Computed values

At the DFT (r2SCAN) level, S_Se (3-fold site) in tetragonal Mo4GaSe8 (I-4m2) (substitution level 1/16) shows an average distance from the dopant site to its 3 nearest neighbors of 2.337 angstrom.